## RuSi4P4 [P1, no. 1]
r2SCAN+rVV10 results
formation energy: -0.4 eV/atom

## AuRaNa [Cmcm, no. 63]
r2SCAN results
formation energy: -0.4 eV/atom

## ThMgN2 [R-3m, no. 166]
r2SCAN results
formation energy: -1.3 eV/atom

## NbSi2P4H [P63/mmc]
r2SCAN+rVV10 results
formation energy: -0.4 eV/atom

## IrSrAs [Pnma, no. 62]
r2SCAN+rVV10 results
formation energy: -0.8 eV/atom

## Al2GeSiS2 [P21/m, no. 11]
HSE06 results
formation energy: -0.7 eV/atom

## GaRh2La [Cmcm, no. 63]
PBE results
formation energy: -0.6 eV/atom

## NaSbS2 [Cc, no. 9]
r2SCAN results
formation energy: -0.8 eV/atom

## SnIn4 [P-421c, no. 114]
r2SCAN+rVV10 results
formation energy: 0.1 eV/atom

## AlAcSrO4 [Cmcm, no. 63]
r2SCAN results
formation energy: -3.4 eV/atom

## CsSrN3Cl2 [Pm, no. 6]
r2SCAN+rVV10 results
formation energy: -1.4 eV/atom

## AcLaO2Te [Cmcm, no. 63]
r2SCAN results
formation energy: -3.3 eV/atom

## AgCaSb [Pnma, no. 62]
r2SCAN results
formation energy: -0.8 eV/atom

## Ga3ReTi4 [I4/mcm, no. 140]
PBE results
formation energy: -0.4 eV/atom

## GaNaTe2 [I-42d, no. 122]
r2SCAN+rVV10 results
formation energy: -0.7 eV/atom

## 4Hb-TaS2
r2SCAN+rVV10 results
formation energy: -1.2 eV/atom
observed: TaS2 (phase not stated): formation enthalpy = -84.6 kcal/mol (298 K)

## PbMgSe2 [Pmmn]
rev-vdW-DF2 results
formation energy: -0.9 eV/atom

## B2SO6 [Ibam, no. 72]
r2SCAN+rVV10 results
formation energy: -2.0 eV/atom

## NbHfB3 [Cmcm, no. 63]
r2SCAN+rVV10 results
formation energy: -1.0 eV/atom

## PbAgF [F-43m, no. 216]
r2SCAN results
formation energy: -0.7 eV/atom

## LuRh3Be2 [P6/mmm]
r2SCAN results
formation energy: -0.7 eV/atom

## rock-salt HgSe [Fm-3m]
r2SCAN+rVV10 results
formation energy: -0.1 eV/atom
observed: HgSe (α, F-43m): formation enthalpy = -57.011 kJ/mol, or -0.29544 eV/atom (298 K)

## BiDy2N [P4/nmm, no. 129]
r2SCAN results
formation energy: -1.5 eV/atom

## TiHfSb [I4/mmm, no. 139]
r2SCAN+rVV10 results
formation energy: -0.6 eV/atom

## TiGe2O6 [R3]
r2SCAN+rVV10 results
formation energy: -2.3 eV/atom

## Cd5Te4I2 [P-4m2]
optB86b-vdW results
formation energy: -0.4 eV/atom

## Cu2CaP2 [C2/m, no. 12], non-spin-polarized
r2SCAN results
formation energy: -0.7 eV/atom

## SnZr2C MAX phase
r2SCAN results
formation energy: -0.9 eV/atom

## IrNiLuB2 [I-4m2, no. 119]
r2SCAN results
formation energy: -0.7 eV/atom

## Sn2Mg2Li [R-3m, no. 166]
r2SCAN results
formation energy: -0.1 eV/atom

## CdS2C2N2 [P21/c, no. 14]
r2SCAN results
formation energy: 0.1 eV/atom
observed: CdS2C2N2 (phase not stated): formation enthalpy = 12.43 kcal/mol (298 K)

## HgLi2O2 [I4/mmm, no. 139]
r2SCAN results
formation energy: -1.5 eV/atom